Simulation summary

According to r2SCAN meta-GGA, V2MnC (space group #194) has a calculated band gap of 0.00 eV.